DFT results

Q: What does r2SCAN+rVV10 give for the reaction O-H* + Sb(OEt)3 → O-Sb(OEt)2* + EtOH (first ligand exchange) on hydroxylated m-HfO2(-111), OH_t = 2.3 nm⁻² and OH_br = 2.3 nm⁻² (t = terminal, br = bridging) (1.31 nm² cell) (remark: crowded by its periodic images; other bonds change too; the saddle may be that of another motion)?
A: The Bader charge of the reacting H atom at the transition state is 0.62 e and the Bader charge of the reacting Sb atom at the transition state is 1.95 e.

Task: estimate the r2SCAN+rVV10 result for the reaction O-H* + ZnEt2 → O-ZnEt* + C2H6 (first ligand exchange) on monoclinic ZrO2(001) hydroxylated to 7.5 bridging OH/nm² (1.07 nm² cell) (remark: charges from the smooth valence density).
Answer: Bader charge of the reacting H atom at the transition state 0.44 e, Bader charge of the reacting Zn atom at the transition state 1.00 e and Bader charge of the reacting C atom at the transition state -0.32 e

Task: estimate the r2SCAN+rVV10 result for the reaction O-H* + TiCp(NMe2)3 → O-Ti(NMe2)3* + CpH (first ligand exchange) on hydroxylated anatase TiO2(001), with 4.7 terminal OH per nm² (1.28 nm² cell).
Answer: Bader charge of the reacting H atom at the transition state 0.43 e and Bader charge of the reacting Ti atom at the transition state 2.05 e

Task: estimate the r2SCAN+rVV10 result for the reaction N-H* + SiH3(NsBu2) → N-SiH3* + HNsBu2 (first ligand exchange; NsBu2 = di-sec-butylamido) on (0001)-oriented beta-Si3N4 with surface concentrations of 6.0 NH2/nm2 and 6.0 NH/nm2 (1.50 nm² cell) (remark: charges from the smooth valence density).
Answer: Bader charge of the reacting H atom at the transition state 0.49 e and Bader charge of the reacting Si atom at the transition state 2.75 e